Simulation summary

Bi3In2O2F11 in Pnma | r2SCAN+rVV10 | net magnetization: 0.00 μB/atom
titanium tungsten oxide (Ti13W2O32) in C2 | r2SCAN+rVV10 | shear modulus G: 65 GPa | Young's modulus: 172 GPa
Al3AsP2 in Cmc21 | r2SCAN | volume: 21.3 A^3/atom
ordered Mg0.2Cd0.4Zn0.4Se in I-4m2 | the study of doping limits (r2SCAN+rVV10, against HSE06's band edges) | E_F − E_V at the p-type doping limit: -0.14 eV | n-type doping limit below the conduction band minimum: -0.36 eV | larger of the doping-limit offsets E_C − E_lim(n) and E_lim(p) − E_V: -0.14 eV
iron aluminum nitride (Fe3AlN4) in P-4m2 | r2SCAN | B_0: 181 GPa
Mg-Pt compound MgPt3 in R-3m, (10-11)-oriented surface | r2SCAN+rVV10 (remark: perhaps lowered by a distortion) | surface formation energy: 1.60 J m⁻²
lanthanum platinum oxide (La2Pt2O7) in Fd-3m | r2SCAN | mass per unit volume: 8.85 g/cm3 | cohesion energy: 5.66 eV per atom
(1 0 -1)-oriented Mg12Sb6ON17 surface in P1 | r2SCAN (remark: may be polar) | surface formation energy: 1.39 J m⁻²
Ti4SiB7 in Pmmm | PBEsol | volume: 9.0 A^3/atom
copper niobium oxide (CuNbO3) in R3c | r2SCAN+U | net magnetization: 0.00 μB/atom
cesium potassium antimonide (CsK2Sb) in Fm-3m | r2SCAN+rVV10 | enthalpy of formation: -0.59 eV per atom
MgZnAl2As2Te2 in P-421m | r2SCAN | net magnetization: 0.00 μB/atom